Computed values

Within Boltzmann equation in PET-OMat, on a structure that the potential relaxed and DFT didn't, Al2 Fe1 O12 P3 in #167 (temperature: 300) is found to have a mean LTC at 300 K (phonon Boltzmann equation, machine-learned force field) of 6.17 W/m·K, a κ$_{L}$ along the highest-κ$_{L}$ direction (BTE, MLIP, 300 K) of 6.33 W/m·K, a Boltzmann-transport lattice thermal conductivity κ$_{l}$ along the poorest-conducting direction at 300 K from a machine-learned force field of 5.85 W/m·K, a κ$_{L}$ anisotropy (max/min) at 300 K from the phonon BTE with an ML potential of 1.08, an orientation-averaged phonon thermal conductivity at 300 K excluding phonon-isotope scattering (BTE with MLIP force constants) of 6.18 W/m·K and a phonon ⟨Γ/ω⟩ at 300 K (MLIP, BTE) of 1.88 %.

Within Boltzmann equation in PET-OMat, on a structure that the potential relaxed and DFT didn't, Ge1 Hf1 Ir1 Li2 Rh1 Si1 Ti1 in #160 (temperature: 300) is found to have a mean LTC at 300 K (phonon Boltzmann equation, machine-learned force field) of 8.97 W/m·K, a κ$_{L}$ along the highest-κ$_{L}$ direction (BTE, MLIP, 300 K) of 10.21 W/m·K, a Boltzmann-transport lattice thermal conductivity κ$_{l}$ along the poorest-conducting direction at 300 K from a machine-learned force field of 6.48 W/m·K, a κ$_{L}$ anisotropy (max/min) at 300 K from the phonon BTE with an ML potential of 1.57, an orientation-averaged phonon thermal conductivity at 300 K excluding phonon-isotope scattering (BTE with MLIP force constants) of 9.16 W/m·K and a phonon ⟨Γ/ω⟩ at 300 K (MLIP, BTE) of 0.59 %.